r2SCAN+U+rVV10 gives TcMnI6 (space group P312, #149) a mean atomic volume of 36.0 Å³/atom. r2SCAN+U gives Mn3(BO3)2 (space group R32) a total magnetic moment per atom of 0.00 μ_B/atom. r2SCAN meta-GGA gives Sr5Ca2Al7 (space group R-3m) a calculated electronic band gap of 0.00 eV. r2SCAN+rVV10 predicts that IrOF4 (space group C2221) has a mean atomic volume of 12.6 Å³/atom. r2SCAN meta-GGA gives Ag7ZrF15 (space group Cm) a formation enthalpy of -1.88 eV atom⁻¹. DFT (PBE) predicts that PtK2As2 (space group Cmmm, #65) has a mean atomic volume of 28.8 Å³/atom. DFT (PBEsol) gives Mg3Sc (space group Pm-3m, #221) a total magnetic moment per atom of 0.00 μ_B/atom. r2SCAN+rVV10 gives IrAsTe (space group Pca21, #29) a formation enthalpy of -0.51 eV atom⁻¹.